According to r²SCAN, TiVWB3 in No. 31 has a crystal density of 8.83 g/cm^3, an energy above the convex hull of competing phases of 43 meV per atom, a cohesion energy of 6.80 eV per atom and a density of states at the Fermi level of 0.22 per eV per atom.

According to HSE06, GaMoO3 in R-3 has an E_form of -1.67 eV per atom.

At the r²SCAN level, Ba2CuO2(BO3) in No. 176 shows a magnetization M of 0.00 μB per atom.

At the r²SCAN level, nickel(II) tellurite (NiTeO3) in No. 62 shows a K0 of 118 GPa.

At the r2SCAN+U level, Nd4Cu5O11 in No. 12 (remark: 4f moments left out) shows a magnetization M of 0.00 μB per atom.

At the r²SCAN level, CaCu5-type ThNi5 shows a crystal density of 10.60 g/cm^3, an energy above the convex hull of competing phases of -55 meV per atom, a cohesion energy of 5.23 eV per atom and a density of states at the Fermi level of 0.78 per eV per atom.

According to r2SCAN+U+rVV10, PtTiSF6 in No. 20 has an E_form of -2.55 eV per atom.

At the r²SCAN level, In2B3 in No. 14 shows a crystal density of 5.57 g/cm^3, a cohesion energy of 4.61 eV per atom and a density of states at the Fermi level of 0.20 per eV per atom.

According to r²SCAN, AlClF4 in No. 14 has a theoretical band gap of 3.49 eV.

At the G₀W₀@HSE06 with spin-orbit coupling level, NaIn4SnSb3 in No. 215 (start: HSE06) shows a G₀W₀ margin of the topological class of 0.31 eV, a signed inversion gap at the G0W0 level (negative when bands are inverted) of -0.31 eV and a persistent inversion energy in the single-shot GW approximation of -0.31 eV.

According to the Wannier-Mott model (on r2SCAN's masses and permittivity), BaGe2As2 in P42mc (remark: by the Wannier-Mott model) has a theoretical exciton binding energy included in the optical gap of 0.01 eV.

At the r2SCAN+U level, Cu3OCl2 in No. 15 (remark: the magnetic order is undecided) shows a magnetization M of 0.00 μB per atom.

At the r²SCAN level, the (110) facet of CuAl2-type iron distannide shows a surface energy per unit area of 0.78 J m-2.

According to derived from the RPA on a second structure type (on r2SCAN's orbitals), zincblende magnesium selenide in No. 216 (type: rock salt) has an abs(ΔE_RPA) relative to the B1 phase of 11 meV per atom.

According to r²SCAN, Y4B3 in No. 51 has an average volume per atom of 20.0 Å³ per atom.

According to r2SCAN+U, YCu3GaTc3O12 in No. 148 has a stabilization energy of the most stable spin configuration found, collinear or not, relative to the trial's own configuration of 10.2 meV per magnetic atom, a noncollinear stabilization energy with the crystal structure held fixed of 7.3 meV per magnetic atom, an angle between moments on the nearest non-collinearly aligned neighbours of 130 °, an energy gain of noncollinear order over the lowest collinear state of 10.2 meV per magnetic atom, a noncoplanar stabilization energy relative to the most stable coplanar or collinear spin configuration of 0.0 meV per magnetic atom and a magnetisation μ₀M with spins free to rotate of 0.15 T.

At the r²SCAN level, Mo7Si3 in No. 1 shows an average volume per atom of 14.5 Å³ per atom.

According to HSE06, AgInSe2 in R-3m has a theoretical band gap of 0.09 eV. When AgInSe2 (I-42d) is measured, the band gap is 1.18 eV.

At the HSE06+D3 level, C69N4 in R3 shows a K_HSE06 of 166 GPa, a modulus of rigidity from HSE06 of 116 GPa and an E (HSE06) of 283 GPa.

At the r²SCAN level, Mn2FeAl in No. 44 shows a magnetization M of 0.00 μB per atom.

According to r2SCAN+rVV10, TiVTe2 in P63/mmc has a stabilization energy of the lowest collinear or noncollinear state relative to the ferromagnet of 93 meV per magnetic atom.

At the r²SCAN level, B2S in I41/amd shows an E_form of -0.19 eV per atom.

According to r²SCAN, the (100) facet of potassium antimony hexafluoride (KSbF6) in No. 225 has an ionization energy of 10.05 eV.

According to r2SCAN+U, Ni2InGaO5 in No. 1 has a crystal density of 6.45 g/cm^3.

At the PBEsol level, MoCrInC in No. 187 shows a crystal density of 8.53 g/cm^3, an energy above the convex hull of competing phases of 98 meV per atom and a density of states at the Fermi level of 0.65 per eV per atom.

According to r²SCAN, CaCoBH in No. 129 has a crystal density of 3.69 g/cm^3, an energy above the convex hull of competing phases of 25 meV per atom, a cohesion energy of 4.28 eV per atom and a density of states at the Fermi level of 0.20 per eV per atom.

According to r2SCAN+rVV10, germanous oxide (GeO) in No. 63 (nonmagnetic calculation) has an E_form of -1.05 eV per atom. In the lab, GeO (phase not stated) shows a formation enthalpy of -262 kJ/mol (298 K).

At the r²SCAN level, Ag2HfTiO5 in No. 1 shows an average volume per atom of 14.0 Å³ per atom.

At the r2SCAN+U level, Ni3SiO5 in No. 148 shows an average volume per atom of 11.9 Å³ per atom.

According to r²SCAN, the (103) facet of dihafnium silicide (Hf2Si) in No. 62 has a surface energy per unit area of 2.00 J m-2.

At the r2SCAN+U level, Ni2AlO4 in No. 227 shows a largest atom-resolved magnetic moment of 1.49 μ_B, a magnetization of 0.52 T, a magnitude of the spin polarization at the Fermi level of 100 % and a min(E_non-FM) − EFM of 24 meV per magnetic atom.

According to r²SCAN, wurtzite lithium iodide has a K0 of 16 GPa. When LiI (rock salt, Fm-3m) is measured, the bulk modulus is 18.83 GPa (single crystal, from stiffness constants).